r2SCAN predicts that Sr₂UVS₆ (strontium uranium vanadium sulfide) [P1̄] has a net magnetic moment of 0.30 μB per atom.
r2SCAN+rVV10 gives BaAgNpSe₃ (barium silver neptunium selenide) [Cmcm] a net magnetic moment of 0.67 μB per atom.
r2SCAN+U predicts that brownmillerite dicalcium ferrite has a net magnetic moment of 0.00 μB per atom.
r2SCAN+rVV10 gives NaTlTcCl₆ (sodium thallium technetium chloride) [P3̄1c] a net magnetic moment of 0.00 μB per atom.
r2SCAN gives Sr₂LaF₈ (strontium lanthanum fluoride) [Immm] a net magnetic moment of 0.09 μB per atom.
r2SCAN predicts that cubic Laves phase Ni₂Yb has a net magnetic moment of 0.21 μB per atom.
r2SCAN+rVV10 predicts that Cs2RbCu2Br6 [C2/m] has a net magnetic moment of 0.09 μB per atom.
r2SCAN predicts that EuCe₂Si₂S₈ [Cc] has a net magnetic moment of 0.69 μB per atom.
r2SCAN gives La2NiScS5 [Cmc21] a net magnetic moment of 0.00 μB per atom.
r2SCAN gives intermetallic CrPd₃Cu [C2/c] a net magnetic moment of 0.00 μB per atom.
r2SCAN+rVV10 gives NiPaSn₂S₅ (nickel protactinium tin sulfide) [Cmc2₁] a net magnetic moment of 0.00 μB per atom.
r2SCAN+U gives SrCaNiF₆ (strontium calcium nickel fluoride) [P3̄1c] a net magnetic moment of 0.22 μB per atom.
r2SCAN gives ScMn4Al8 [I4/mmm] a net magnetic moment of 0.00 μB per atom.
r2SCAN+U predicts that Co₃Ca₅Si₄O₁₆ [P1̄] has a net magnetic moment of 0.32 μB per atom.
r2SCAN+rVV10 gives rubidium hexabromouranate(V) (RbUBr₆) [R3̄] a net magnetic moment of 0.00 μB per atom.
r2SCAN+U predicts that chromium orthovanadate (CrVO₄) [P2₁] has a net magnetic moment of 0.50 μB per atom.